Formula & Symmetry & Functional & Result \\
\hline
ZrTe3 & P21/m & r2SCAN+rVV10 & area-normalized exfoliation energy 23.9 meV Å⁻²; exfoliation energy E$_{exf}$ (dispersion term omitted) 6.61 meV Å⁻² \\
ZnGaAsS & R3m & HSE06 & calculated smallest valence-to-conduction band separation at the same k-point 1.98 eV; calculated electronic band gap E$_{g}$ with SOC included 1.87 eV \\
Bi$_{3}$ScO$_{6}$ & R$\bar{3}$ & r2SCAN & enthalpy of formation -1.87 eV/atom \\
MgIrSn & F$\bar{4}$3m & r2SCAN & ρ 9.18 g/cm³; signed distance to the hull of all other phases (positive above) 11 meV per atom; cohesive energy 4.43 eV/atom; DOS at E$_{F}$ 0.49 per eV per atom \\